Simulation summary

clean (110) surface of tungsten, reaction [S]* + Mo(NtBu)2(NMe2)2 → NMe2* + [S]Mo(NtBu)2(NMe2)* (Mo(NtBu)2(NMe2)2 = bis(tert-butylimido)bis(dimethylamido)molybdenum) at a full inhibitor layer of butanethiol (bound by BuSH → C4H9* + S* + ½ H2; 2.7 per nm²), 1.48 nm² cell, gas at 10 Pa | transition-state theory on rev-vdW-DF2//r²SCAN+rVV10 (remark: not checked against measurements; an unconfirmed saddle; with estimated vibrations) | log10 of the rate constant of the reaction from the adsorbed state in s⁻¹ (250 °C) -6.6
amorphous HfO2 with 6.7 OH per nm², reaction HfI4 → HfI3* + I*, 1.19 nm² cell, gas at 10 Pa | transition-state theory on ωB97M-V//r²SCAN+rVV10 (remark: r2SCAN+rVV10 missed its lab check on sticking probabilities; one patch of a glass that a learned potential made) | log10 of the rate constant of the reaction from the adsorbed state in s⁻¹ (250 °C) 4.9
clean (111) surface of copper, reaction HfCp(NMe2)3 → Hf(C5H5)(NMe2)2* + NMe2* (HfCp(NMe2)3 = (cyclopentadienyl)tris(dimethylamido)hafnium) at a full inhibitor layer of benzotriazole (bound by benzotriazole → C6H4N3* + ½ H2; 4.7 per nm²), less one molecule per cell,, 1.48 nm² cell, gas at 10 Pa | transition-state theory on optB88-vdW//r²SCAN+rVV10 (remark: not checked against measurements; a surface atom is drawn up, over an unknown barrier; from a constrained structure, not a true saddle; the inhibitors move aside, over an unknown barrier; with estimated vibrations) | log10 of the rate constant of the reaction from the adsorbed state in s⁻¹ (250 °C) -17.7
a-Si2N2O with mixed termination (1.7 NH2 + 3.4 OH + 3.4 NH per nm²), reaction O-[C3H9Si]* + MoO2Cl2 → O-MoOCl2(O[C3H9Si])* at a full inhibitor layer of (dimethylamino)trimethylsilane (bound by SiMe3(NMe2) + H* → SiC3H9* + C2H7N; 2.5 per nm²), less one molecule per cell,, 1.18 nm² cell, gas at 10 Pa | transition-state theory on optB88-vdW//r²SCAN+rVV10 (remark: not checked against measurements; an unconfirmed saddle; its edge-sharing tetrahedra may be unusually reactive; one patch of a glass that a learned potential made; the slab has a lower form; with estimated vibrations) | log10 of the rate constant of the reaction from the adsorbed state in s⁻¹ (400 °C) -3.6
amorphous Al2O3 with 7.2×10¹⁴ OH/cm², reaction Si3H8 → SiH(SiH3)2* + H*, 1.11 nm² cell, gas at 10 Pa | transition-state theory on optB88-vdW//r²SCAN+rVV10 (remark: r2SCAN+rVV10 missed its lab check on sticking probabilities; a higher saddle may lie on the way; includes a surface proton's move; one patch of a glass that a learned potential made; the slab has a lower form; with estimated vibrations) | log10 of the rate constant of the reaction from the adsorbed state in s⁻¹ (250 °C) -3.5
amorphous Ta2O5 with 4.7×10¹⁴ OH/cm², reaction O-H* + MoO2(acac)2 → O-MoO(OH)(acac)2* (MoO2(acac)2 = bis(acetylacetonato)dioxomolybdenum), 1.27 nm² cell, gas at 10 Pa | transition-state theory on rev-vdW-DF2//r²SCAN+rVV10 (remark: this method missed its lab check on sticking probabilities; one patch of a glass that a learned potential made; the slab has a lower form; with estimated vibrations) | log10 of the rate constant of the reaction from the adsorbed state in s⁻¹ (250 °C) 4.3
clean (0001) surface of ruthenium, reaction [C4H7O2]* + HfCp(NMe2)3 → NMe2* + [C4H7O2]Hf(C5H5)(NMe2)2* (HfCp(NMe2)3 = (cyclopentadienyl)tris(dimethylamido)hafnium) at a full inhibitor layer of butanoic acid (bound by nPrCOOH → C4H7O2* + ½ H2; 6.3 per nm²), less one molecule per cell,, 1.57 nm² cell, gas at 10 Pa | transition-state theory on rev-vdW-DF2//r²SCAN+rVV10 (remark: not checked against measurements; a structure isn't fully relaxed; a surface atom is drawn up, over an unknown barrier; from a constrained structure, not a true saddle; its electronic state is in doubt; with estimated vibrations) | log10 of the rate constant of the reaction from the adsorbed state in s⁻¹ (250 °C) -57.3
amorphous SiO2 with 4.1 OH per nm², reaction O-H* + HfCpCl3 → O-HfCl3* + CpH (HfCpCl3 = trichloro(cyclopentadienyl)hafnium) at a full inhibitor layer of bis(dimethylamino)dimethylsilane (bound by SiMe2(NMe2)2 + H* → SiC4H12N* + C2H7N; 2.1 per nm²), 1.45 nm² cell, gas at 10 Pa | transition-state theory on HSE06-D3(BJ)//r²SCAN+rVV10 (remark: not checked against measurements; an unconfirmed saddle; one patch of a glass that a learned potential made; the slab has a lower form; with estimated vibrations) | log10 of the rate constant of the reaction from the adsorbed state in s⁻¹ (250 °C) -9.4
clean (110) surface of molybdenum, reaction [C5HF6O2]* + Mo(CO)6 → [C5HF6O2]Mo(CO)5* + CO at a full inhibitor layer of hexafluoroacetylacetone (enol) (bound by Hhfac → C5HO2F6* + ½ H2; 2.6 per nm²), 1.54 nm² cell, gas at 10 Pa | transition-state theory on rev-vdW-DF2//r²SCAN+rVV10 (remark: not checked against measurements; a higher saddle may lie on the way; an unconfirmed saddle; with estimated vibrations) | log10 of the rate constant of the reaction from the adsorbed state in s⁻¹ (250 °C) -22.2
Si(100)-(2×1), with one H on each dimer atom, reaction Si-H* + HfI4 → Si-HfI3* + HI, 1.18 nm² cell, gas at 10 Pa | transition-state theory on optB88-vdW//r²SCAN+rVV10 (remark: r2SCAN+rVV10 missed its lab check on sticking probabilities; with estimated vibrations) | log10 of the rate constant of the reaction from the adsorbed state in s⁻¹ (250 °C) -3.9
amorphous Si3N4 with 4.3 NH2 and 4.3 NH per nm², reaction N-H* + MoO2Cl2 → N-MoO2Cl* + HCl at a full inhibitor layer of 1,2-ethanedithiol (bound by ethanedithiol + NH2* → C2H5S2* + NH3; 3.4 per nm²), less one molecule per cell,, 1.16 nm² cell, gas at 10 Pa | transition-state theory on rev-vdW-DF2//r²SCAN+rVV10 (remark: not checked against measurements; an unconfirmed saddle; its edge-sharing tetrahedra may be unusually reactive; one patch of a glass that a learned potential made; the reference layer relaxed to a lower form; the slab has a lower form; with estimated vibrations) | log10 of the rate constant of the reaction from the adsorbed state in s⁻¹ (400 °C) 5.9
amorphous TiO2 with 4.1×10¹⁴ OH/cm², reaction Ru(acac)3 → Ru(acac)2* + acac* (Ru(acac)3 = tris(acetylacetonato)ruthenium), 1.46 nm² cell, gas at 10 Pa | transition-state theory on HSE06-D3(BJ)//r²SCAN+rVV10 (remark: r2SCAN+rVV10 missed its lab check on sticking probabilities; a lower, reacted state exists; one patch of a glass that a learned potential made; with estimated vibrations) | log10 of the rate constant of the reaction from the adsorbed state in s⁻¹ (250 °C) -2.3